TPSS run on FrKBr2 (space group R-3m) finished: theoretical electronic band gap = 4.4 eV